InGa2Sb3 (Cm) by GGA-PBE (remark: doubtful: it relaxed to a cell whose proportions differ from the given one's by over 8%) -> formation energy -0.14 eV/atom
orthorhombic Ge$_{2}$Si (Cmcm) by GGA-PBE -> formation energy 0.03 eV/atom
tetragonal barium hydride chloride (P4/nmm) by GGA-PBEsol -> formation energy -1.66 eV/atom
luzonite-type Ga$_{3}$AlAs$_{4}$ by PET-OMAD-S (machine-learned potential) -> formation energy -0.34 eV/atom
orthorhombic In$_{2}$Al$_{2}$P$_{2}$AsSb (Pmm2) by GGA-PBEsol -> formation energy -0.25 eV/atom
HfTi2N3 (P-3m1) by DFT-LDA (remark: doubtful: it includes the strain energy of another functional's geometry) -> formation energy -2.16 eV/atom
orthorhombic AlIn$_{3}$Sb$_{2}$Bi$_{2}$ (Fmm2), two-dimensional (2D) nanosheet, layer number N = 1 by PBE+D3(BJ) -> formation energy 0.28 eV/atom
SnGe3Te4 (R3m) by GGA-PBEsol -> formation energy -0.12 eV/atom